[r²SCAN] a Si dangling bond (backed by two Si and one O) near the interface of SiO2 on Si(001), 1.2 Å into the Si from interface 1, total charge 0, reaction: Si• + H2O → Si-OH + H (remark: one path at one site in one model; the released atom ends up bonded, not free; an end point may not be fully relaxed; the path dips below its start; not checked against measurements): reaction energy = -0.75 eV
[HSE06] an Al dangling bond (backed by three N) near the interface of Si3N4 on the polar faces of Al0.25Ga0.75N, 0.7 Å into the Al0.25Ga0.75N from interface 1, the metal face, (0001), of Al0.25Ga0.75N against Si3N4, total charge 0, reaction: among the atoms of Al-H + HF, a step that breaks Al-H and N-H and forms H-H (remark: one path at one site in one model; not checked against measurements): reaction energy = -0.17 eV
[HISS] near-interface Si dangling bond (back bonds: 2 N, 1 O) in Si4O5N2 on Si(001), 1.9 Å into the amorphous Si4O5N2 from interface 1, total charge 0, reaction: Si-H + NH3 → Si-NH2 + H2 (remark: one path at one site in one model; an end point may not be fully relaxed; the path dips below its start; not checked against measurements): reaction energy = -0.14 eV
[r²SCAN] an O vacancy near the interface of monoclinic ZrO2(001) on amorphous SiO2, 0.7 Å into the monoclinic ZrO2 from interface 1, total charge +1, reaction: H in the O vacancy → the vacancy + H on a nearby anion (remark: one path at one site in one model; not checked against measurements): reaction energy = 2.66 eV
[HISS] host Al-O bond close to the interface of an amorphous Al2O3 film on amorphous SiO2, 0.6 Å into the amorphous Al2O3 from interface 1, total charge 0, reaction: Al-O + H2O → Al-OH + H-O (remark: one path at one site in one model; the bonds that change differ from those named; an end point may not be fully relaxed; the path dips below its end; not checked against measurements): reaction energy = 0.93 eV
[RPBE] a regular Al-O bond near the interface of Al2O3 on GaN(0001), 1.6 Å into the amorphous Al2O3 from interface 1, the Ga face, (0001), of GaN against Al2O3, total charge 0, reaction: among the atoms of Al-O + H2, a step that breaks Ga-O, O-Al and H-H and forms Ga-H and O-H (remark: one path at one site in one model; not checked against measurements): reaction energy = 0.58 eV
[HISS] SiO2/Si0.75Ge0.25(001) strained to Si, Si dangling bond (backed by two Si and one Ge, a model of the Pb1 centre) near the interface, 1.0 Å into the Si0.75Ge0.25 from interface 1, total charge 0, reaction: Si-H + HF → Si-F + H2 (remark: one path at one site in one model; the reactants have a lower arrangement; the products have a lower arrangement; not checked against measurements): reaction energy = 0.06 eV
[HISS] an O vacancy near the interface of SiO2 on the polar faces of 4H-SiC, 0.4 Å into the amorphous SiO2 from interface 2, the C face, (000-1), of 4H-SiC against SiO2, total charge +1, reaction: among the atoms of Si-H-C, a step that breaks C-H and forms C-Si and O-H (remark: one path at one site in one model; the products have a lower arrangement; not checked against measurements): reaction energy = 1.48 eV